DFT results

Ti3CN (Imm2, orthorhombic) / r²SCAN / atomic volume: 12 Å³/atom
ScNiSi (P-62m, hexagonal) / r²SCAN / bulk modulus B0: 141 GPa
SrNi5SnP2 (Cmcm) / r²SCAN / enthalpy of formation: -0.6 eV per atom
NaMn2F5 (P-1), element: Mn / PBEsol+U+V (U and V by linear response) / highest PBEsol+U+V on-site magnetic moment: 4.20 μ_B
CsCuZnF6 (Imma) / GGA-PBE / largest atomic magnetic moment: 1.00 μ_B / magnetisation μ0M: 0.00 T / lowest energy among non-FM spin configurations, referenced to FM: -96 meV per magnetic atom
SrCaSn (Pnma, orthorhombic) / r²SCAN / bulk modulus B0: 32 GPa
ScTaBe2B2 (P6_3/mmc, hexagonal) / r²SCAN / bulk modulus B0: 179 GPa
RbTlNi3S4 (Fmm2, orthorhombic) / r2SCAN+rVV10 / atomic volume: 21 Å³/atom
Fe9NbO16 (P2_1, monoclinic) / r2SCAN+U / magnetic moment: 0.0 μB/atom
LiUI6 (C2, monoclinic) / r2SCAN+rVV10 / atomic volume: 40 Å³/atom
In6W5O24 (P2) / r²SCAN / calculated direct band gap: 1.49 eV
CaNi2Si3 (I4/mmm, tetragonal) / r²SCAN / density: 4.37 g/cm^3 / E_coh per atom: 4.74 eV per atom / density of states at the Fermi level: 0.43 per eV per atom
MgCuSb (Pnma) / r²SCAN / magnetic moment: 0.0 μB/atom
K2CuAuCl6 (P2_1/c, monoclinic) / r2SCAN+rVV10 / magnetic moment: 0.0 μB/atom
GaNbTe (I4/mmm, tetragonal) / r²SCAN / magnetic moment: 0.0 μB/atom
CaZn2Ge2 (I4/mmm, tetragonal) / r²SCAN / magnetic moment: 0.0 μB/atom
BaFeN2 (Cmce, orthorhombic) / r²SCAN / largest atomic magnetic moment: 2.51 μ_B / magnetisation μ0M: 0.00 T / lowest energy among non-FM spin configurations, referenced to FM: -163 meV per magnetic atom
RbBa2I5 (Cmcm, orthorhombic) / GGA-PBE / density: 3.23 g/cm^3 / energy relative to competing phases: 40 meV/atom / E_coh per atom: 3.11 eV per atom
WO2Cl2 (Cc, monoclinic) / r2SCAN+rVV10 / magnetic moment: 0.0 μB/atom
Mn7Rh3 (I4_1md, tetragonal) / r²SCAN (remark: the magnetic order is undecided) / magnetic moment: 0.4 μB/atom
BOF (Cmc2_1, orthorhombic) / r2SCAN+rVV10 / atomic volume: 10 Å³/atom
cryolite-type Na3InF6 / GGA-PBE / calculated energy gap: 5.2 eV
CaSiF6 (R-3, rhombohedral) / r2SCAN0 / magnetic moment: 0.0 μB/atom
CdP4 (P2_1/c, monoclinic) / GGA-PBE / density: 3.72 g/cm^3 / E_coh per atom: 3.03 eV per atom; vs experiment: density 3.9 g/cm³ (monoclinic)
Zr2CuZn3 (P6/mmm, hexagonal) / r²SCAN / density: 7.34 g/cm^3 / energy relative to competing phases: 45 meV/atom / E_coh per atom: 3.56 eV per atom / density of states at the Fermi level: 0.65 per eV per atom
AcFe2Ge2 (I4/mmm, tetragonal) / r²SCAN / density: 8.20 g/cm^3 / E_coh per atom: 4.49 eV per atom / density of states at the Fermi level: 0.534 per eV per atom
tetragonal BaFe2As2 (I4/mmm, tetragonal) / GGA-PBE / enthalpy of formation: -0.6 eV per atom
ScAuAl (Pnma, orthorhombic), no spin / r²SCAN / bulk modulus B0: 115 GPa
LiYAs2 (P4/nmm, tetragonal) / GGA-PBE / density: 5.16 g/cm^3 / energy relative to competing phases: 16 meV/atom / E_coh per atom: 3.95 eV per atom / density of states at the Fermi level: 0.21 per eV per atom
NaPb3 (I4/mmm) / r²SCAN / enthalpy of formation: -0.2 eV per atom
KPt2Se3 (R-3m) / rev-vdW-DF2 / density: 7.29 g/cm^3 / energy relative to competing phases: -28 meV/atom
Li3Co2RuO6 (C2, monoclinic) / r2SCAN+U (remark: the magnetic order is undecided) / magnetic moment: 0.0 μB/atom